Calculated properties

compound; case; method; remark; initial-state O 1s binding-energy shift (relative to its element's mean in the defect-free film) [eV]; initial-state O 1s binding-energy shift (relative to the same atom without the defect) [eV]
a-InGaO (In:Ga = 1:2); "O atom (bonded to 3 Ga; 3.06 Å from the defect) at interstitial H (charge -1; as a hydroxyl; nearest metals Ga at 2.4 Å, Ga at 2.5 Å, Ga at 2.5 Å, In at 2.9 Å and Ga at 3.2 Å)"; DFT (r2SCAN); "not checked against measurements; a learned potential made the glass; metals trap two of the electrons, and in HSE06 such forms are almost never as stable as charge +1; without the cell's charged background, about 0.2 eV higher per unit of positive charge; with the core hole its sign may differ"; 0.04; -0.02
amorphous In-Zn oxide (In:Zn = 1:3); "O atom (bonded to 2 In and 1 Zn; to 2 In and 2 Zn without the defect; 2.89 Å from the defect) at an O vacancy holding one H (charge -1; as H on metal; the missing O was bonded to 3 In and 1 Zn; nearest metals Zn at 1.8 Å, In at 1.9 Å, Zn at 2.0 Å, In at 2.8 Å and In at 3.7 Å)"; DFT (r2SCAN); "not checked against measurements; a learned potential made the glass; it may ionize in a larger cell; metals trap two of the electrons, and in HSE06 such forms are almost never as stable as charge +1; includes a lasting rearrangement of the glass; without the cell's charged background, about 0.2 eV higher per unit of positive charge; with the core hole its sign may differ"; -0.37; -0.33
non-crystalline InGaZnO4; "O atom (bonded to 2 In, 1 Ga and 1 Zn; 3.44 Å from the defect) at an O vacancy with one H 3.4 Å away (charge -1; as H on metal; the missing O was bonded to 3 In and 1 Ga; the metals nearest to the vacant site are Ga at 1.5 Å, Zn at 1.9 Å, Ga at 2.2 Å, Zn at 3.2 Å and Ga at 3.3 Å)"; DFT (r2SCAN); "not checked against measurements; a learned potential made the glass; metals trap two of the electrons, and in HSE06 such forms are almost never as stable as charge +1; without the cell's charged background, about 0.2 eV higher per unit of positive charge; with the core hole its sign may differ"; 0.71; 0.03
amorphous In-Ga-Zn-O (In:Ga:Zn = 10:1:1); "O atom (bonded to 3 In and 1 Ga; 2.72 Å from the defect) at an O vacancy holding one H (charge +1; as H on metal; the missing O was bonded to 3 In and 1 Ga; nearest metals Ga at 1.8 Å, In at 2.2 Å, In at 2.5 Å, In at 2.8 Å and In at 3.6 Å)"; DFT (r2SCAN); "not checked against measurements; a learned potential made the glass; the structure isn't a minimum in HSE06; without the cell's charged background, about 0.2 eV higher per unit of positive charge; with the core hole its sign may differ"; 0.10; 0.04
amorphous In-Ga-Zn oxide (In:Ga:Zn = 1:3:2); "O atom (bonded to 1 Ga and 3 Zn; 2.32 Å from the defect) at interstitial H (charge -1; as H on metal; nearest metals Ga at 1.6 Å, Zn at 2.3 Å, Zn at 2.4 Å, Ga at 2.7 Å and Zn at 3.1 Å)"; DFT (r2SCAN); "not checked against measurements; a learned potential made the glass; usually not the lowest form at this charge; without the cell's charged background, about 0.2 eV higher per unit of positive charge; with the core hole its sign may differ"; 0.09; -0.20
amorphous In-Ga-Zn-O (In:Ga:Zn = 2:1:1); "O atom (bonded to 1 In and 3 Zn; to 1 In and 4 Zn without the defect; 3.17 Å from the defect) at an O vacancy holding one H (charge -1; as H on metal; the missing O was bonded to 2 In and 1 Ga; nearest metals In at 2.0 Å, In at 2.1 Å, Ga at 2.1 Å, Zn at 2.7 Å and Zn at 3.2 Å)"; DFT (r2SCAN); "not checked against measurements; a learned potential made the glass; it may ionize in a larger cell; metals trap two of the electrons, and in HSE06 such forms are almost never as stable as charge +1; without the cell's charged background, about 0.2 eV higher per unit of positive charge; with the core hole its sign may differ"; -0.27; -0.15
amorphous Ga-Zn oxide (Ga:Zn = 2:1); "O atom (bonded to 2 Ga; 3.48 Å from the defect) at an O vacancy (charge +2; the missing O was bonded to 3 Ga; nearest metals Ga at 1.7 Å, Ga at 1.9 Å, Ga at 2.5 Å, Ga at 3.3 Å and Zn at 3.3 Å)"; DFT (r2SCAN); "not checked against measurements; a learned potential made the glass; includes a lasting rearrangement of the glass; without the cell's charged background, about 0.2 eV higher per unit of positive charge; with the core hole its sign may differ"; -0.52; -0.15
amorphous In-Ga-Zn oxide (In:Ga:Zn = 1:4:1); "O atom (bonded to 2 In, 1 Ga and 1 Zn; 2.73 Å from the defect) at interstitial H (charge +1; as a hydroxyl; nearest metals Ga at 2.4 Å, Zn at 2.5 Å, In at 2.6 Å, In at 2.8 Å and Zn at 3.4 Å)"; DFT (r2SCAN); "not checked against measurements; a learned potential made the glass; without the cell's charged background, about 0.2 eV higher per unit of positive charge; with the core hole its sign may differ"; 0.15; 0.17
amorphous In-Ga-Zn oxide (In:Ga:Zn = 1:3:6); "O atom (bonded to 1 Ga and 3 Zn; 3.27 Å from the defect) at interstitial H (charge -1; as H on metal; nearest metals Zn at 1.6 Å, Zn at 1.7 Å, Zn at 2.9 Å, Zn at 3.1 Å and Zn at 3.2 Å)"; DFT (r2SCAN); "not checked against measurements; a learned potential made the glass; usually not the lowest form at this charge; includes a lasting rearrangement of the glass; without the cell's charged background, about 0.2 eV higher per unit of positive charge; with the core hole its sign may differ"; 0.36; 0.08
a-InZnO (In:Zn = 1:1); "O atom (bonded to 2 In and 2 Zn; 2.94 Å from the defect) at an O vacancy holding one H (charge +1; as H on metal; the missing O was bonded to 3 In; nearest metals In at 1.9 Å, In at 2.3 Å, In at 2.6 Å, Zn at 3.3 Å and Zn at 3.3 Å)"; DFT (r2SCAN); "not checked against measurements; a learned potential made the glass; includes a lasting rearrangement of the glass; without the cell's charged background, about 0.2 eV higher per unit of positive charge; with the core hole its sign may differ"; 0.10; 0.03
amorphous In-Ga-Zn-O (In:Ga:Zn = 3:1:1); "O atom (bonded to 3 In and 1 Ga; 3.58 Å from the defect) at an O vacancy with one H 2.2 Å away (charge -1; as H on metal; the missing O was bonded to 4 In; the metals nearest to the vacant site are In at 1.8 Å, In at 2.0 Å, In at 2.4 Å, In at 2.6 Å and In at 3.7 Å)"; DFT (r2SCAN); "not checked against measurements; a learned potential made the glass; it may ionize in a larger cell; metals trap two of the electrons, and in HSE06 such forms are almost never as stable as charge +1; without the cell's charged background, about 0.2 eV higher per unit of positive charge; with the core hole its sign may differ"; 0.22; -0.03
a-InZnO (In:Zn = 5:1); "O atom (bonded to 4 In; to 3 In without the defect; 2.78 Å from the defect) at an O vacancy (charge +2; the missing O was bonded to 4 In; nearest metals In at 2.4 Å, In at 2.4 Å, In at 2.6 Å, In at 2.7 Å and In at 3.6 Å)"; DFT (r2SCAN); "not checked against measurements; a learned potential made the glass; without the cell's charged background, about 0.2 eV higher per unit of positive charge; with the core hole its sign may differ"; 0.56; 0.58
a-GaZnO (Ga:Zn = 1:5); "O atom (bonded to 4 Zn; 3.58 Å from the defect) at interstitial H (charge -1; as H on metal; nearest metals Zn at 1.6 Å, Zn at 1.7 Å, Zn at 2.5 Å, Zn at 3.0 Å and Ga at 3.0 Å)"; DFT (r2SCAN); "not checked against measurements; a learned potential made the glass; usually not the lowest form at this charge; includes a lasting rearrangement of the glass; without the cell's charged background, about 0.2 eV higher per unit of positive charge; with the core hole its sign may differ"; -0.03; -0.23
a-InGaO (In:Ga = 1:5); "O atom (bonded to 3 Ga; 3.23 Å from the defect) at an O vacancy with two H 4.0 and 5.8 Å away (charge +2; as one H on metal and a hydroxyl; the missing O was bonded to 3 Ga; the metals nearest to the vacant site are Ga at 2.1 Å, Ga at 2.2 Å, Ga at 2.6 Å, Ga at 2.8 Å and Ga at 3.0 Å)"; DFT (r2SCAN); "not checked against measurements; a learned potential made the glass; includes a lasting rearrangement of the glass; without the cell's charged background, about 0.2 eV higher per unit of positive charge; with the core hole its sign may differ"; 0.37; -0.19
a-GaZnO (Ga:Zn = 5:1); "O atom (bonded to 3 Ga; 3.08 Å from the defect) at interstitial H (charge +1; as a hydroxyl; nearest metals Ga at 2.5 Å, Ga at 2.5 Å, Ga at 2.8 Å, Zn at 3.1 Å and Zn at 3.3 Å)"; DFT (r2SCAN); "not checked against measurements; a learned potential made the glass; without the cell's charged background, about 0.2 eV higher per unit of positive charge; with the core hole its sign may differ"; 0.42; 0.18
amorphous In-Ga-Zn oxide (In:Ga:Zn = 2:3:1); "O atom (bonded to 1 In and 2 Ga; 2.71 Å from the defect) at an O vacancy holding one H (charge -1; as H on metal; the missing O was bonded to 1 In, 2 Ga and 1 Zn; nearest metals In at 1.6 Å, Ga at 2.0 Å, Ga at 2.1 Å, Zn at 2.7 Å and Ga at 3.5 Å)"; DFT (r2SCAN); "not checked against measurements; a learned potential made the glass; it may ionize in a larger cell; metals trap two of the electrons, and in HSE06 such forms are almost never as stable as charge +1; without the cell's charged background, about 0.2 eV higher per unit of positive charge; with the core hole its sign may differ"; -0.05; -0.28
amorphous In-Ga-Zn-O (In:Ga:Zn = 1:2:1); "O atom (bonded to 1 In and 2 Ga; 3.07 Å from the defect) at interstitial H (charge +1; as a hydroxyl; nearest metals Ga at 2.5 Å, Zn at 2.5 Å, Zn at 2.6 Å, In at 2.8 Å and Ga at 3.0 Å)"; DFT (r2SCAN); "not checked against measurements; a learned potential made the glass; without the cell's charged background, about 0.2 eV higher per unit of positive charge; with the core hole its sign may differ"; 0.64; 0.03
amorphous In-Ga-Zn-O (In:Ga:Zn = 2:1:3); "O atom (bonded to 2 In and 1 Zn; to 1 In, 1 Ga and 1 Zn without the defect; 2.88 Å from the defect) at an O vacancy (charge +2; the missing O was bonded to 1 Ga and 2 Zn; nearest metals Zn at 2.0 Å, Ga at 2.4 Å, Zn at 2.7 Å, Zn at 2.8 Å and Ga at 3.3 Å)"; DFT (r2SCAN); "not checked against measurements; a learned potential made the glass; includes a lasting rearrangement of the glass; without the cell's charged background, about 0.2 eV higher per unit of positive charge; with the core hole its sign may differ"; -0.18; 0.10
a-InGaO (In:Ga = 2:1); "O atom (bonded to 3 In and 1 Ga; 3.71 Å from the defect) at an O vacancy holding one H (charge -1; as H on metal; the missing O was bonded to 1 In and 2 Ga; nearest metals Ga at 1.7 Å, Ga at 1.9 Å, In at 1.9 Å, In at 3.2 Å and In at 3.3 Å)"; DFT (r2SCAN); "not checked against measurements; a learned potential made the glass; it may ionize in a larger cell; metals trap two of the electrons, and in HSE06 such forms are almost never as stable as charge +1; without the cell's charged background, about 0.2 eV higher per unit of positive charge; with the core hole its sign may differ"; -0.29; 0.12
amorphous In-Ga oxide (In:Ga = 1:1); "O atom (bonded to 2 In and 1 Ga; 2.38 Å from the defect) at interstitial H (charge -1; as H on metal; nearest metals Ga at 1.7 Å, In at 1.8 Å, Ga at 2.7 Å, In at 3.1 Å and Ga at 3.3 Å)"; DFT (r2SCAN); "not checked against measurements; a learned potential made the glass; usually not the lowest form at this charge; includes a lasting rearrangement of the glass; without the cell's charged background, about 0.2 eV higher per unit of positive charge; with the core hole its sign may differ"; -0.36; -0.20
amorphous In-Ga-Zn-O (In:Ga:Zn = 2:1:2); "O atom (neighbours Ga at 1.86 Å (which has 4 O), Zn at 2.00 Å (4 O), In at 2.19 Å (5 O), In at 2.57 Å (4 O); 2.23 Å from the defect) at an O vacancy (charge 0; the missing O was bonded to 2 In and 1 Ga; nearest metals In at 1.5 Å, In at 2.0 Å, Ga at 2.1 Å, Ga at 3.2 Å and Zn at 3.4 Å)"; DFT (r2SCAN); "not checked against measurements; a learned potential made the glass; with the core hole its sign may differ"; 0.21; 0.59
amorphous In-Ga-Zn-O (In:Ga:Zn = 3:2:1); "O atom (bonded to 2 In, 1 Ga and 1 Zn; 2.53 Å from the defect) at an O vacancy (charge +2; the missing O was bonded to 1 In, 1 Ga and 1 Zn; nearest metals Ga at 2.2 Å, In at 2.5 Å, Zn at 2.6 Å, In at 3.1 Å and Ga at 3.5 Å)"; DFT (r2SCAN); "not checked against measurements; a learned potential made the glass; without the cell's charged background, about 0.2 eV higher per unit of positive charge; with the core hole its sign may differ"; 1.33; 0.65
amorphous In-Ga-Zn-O (In:Ga:Zn = 1:1:2); "O atom (bonded to 2 In and 1 Ga; 2.66 Å from the defect) at an O vacancy holding two H (charge +2; as one H on metal and a hydroxyl; the missing O was bonded to 2 In and 2 Zn; nearest metals Zn at 1.9 Å, In at 2.2 Å, In at 2.5 Å, Zn at 2.6 Å and Ga at 3.3 Å)"; DFT (r2SCAN); "not checked against measurements; a learned potential made the glass; without the cell's charged background, about 0.2 eV higher per unit of positive charge; with the core hole its sign may differ"; 0.08; 0.30
a-InZnO (In:Zn = 2:1); "O atom (bonded to 2 In and 2 Zn; 3.71 Å from the defect) at interstitial H (charge -1; as a hydroxyl; nearest metals Zn at 2.5 Å, In at 2.5 Å, Zn at 2.5 Å, In at 2.9 Å and Zn at 3.1 Å)"; DFT (r2SCAN); "not checked against measurements; a learned potential made the glass; it may ionize in a larger cell; metals trap two of the electrons, and in HSE06 such forms are almost never as stable as charge +1; without the cell's charged background, about 0.2 eV higher per unit of positive charge; with the core hole its sign may differ"; 0.06; 0.14